First-principles data

r2SCAN run on interstitial H near the interface of SiO2 on Si(001) (model 3), 1.3 Å into the amorphous SiO2 from interface 1, bonded to 1 Si at charge +1, bonded to 1 Si at charge -1 (remark: one site in one model; shallow levels aren't counted) finished: q for all EF within the Si band gap = 1 e